First-principles data

Zn3In2Se6 in R3, no. 146, N substitutional on Se (N_{Se}), crystallographic site 3a located at 0, 0, 0.3
functional: r²SCAN+rVV10 with HSE06 band edges
remark: further charges may be stable
acceptor ionization energy (0/1−): 0.41 eV
(0/1−) defect level below the bottom of the conduction band: 1.47 eV

Al2Si2O7 in C2/m, no. 12, Al-on-Si antisite (Al_{Si}), at the chemical potential limit most favorable to the defect
functional: r²SCAN with HSE06 band edges
remark: The perfect crystal gains by a distortion that a defect or a carrier set off in another calculation, so it is probably unstable at 0 K, and these numbers are for the undistorted form
energy of defect formation with the Fermi level at the gap centre: -0.16 eV

bixbyite Sc2O3, Na interstitial migration, 1+ charge state
functional: HSE06
remark: this method missed its lab check
ΔEm for three-dimensional migration: 1.50 eV

ZB InP, Cd substitutional on In paired with a N substitutional on P (Cd_{In}–N_{P})
functional: r2SCAN
binding energy Eb for (Cd_{In}–N_{P})^{1-} formed from Cd_{In}^{1-} + N_{P}^{0} (energy released on pairing): 0.10 eV